Computed values

Compound, Space group, Functional, Result
IrNi6Mn, "P4/mmm, no. 123", r²SCAN, saturation magnetization 1.25 T; spin polarisation P(EF) -65 %
MoNb2Se4S2, "R3m, no. 160", HSE06, calculated band gap 0.34 eV
Ag2Y3Ca, "Pmc2_1, no. 26", r²SCAN, Ca-site Vzz -0.26 ×10²¹ V/m²; asymmetry parameter η of the Ca EFG tensor 0.91; magnitude of e²qQ/h at the Ca site 0.261 MHz; highest NQR transition frequency for Ca 0.051 MHz
PuLa2LiS5, "Cmc2_1, no. 36", r²SCAN, shortest Li–S distance 2.35 Å; shortest Pu–S distance 2.68 Å; shortest La–S distance 2.92 Å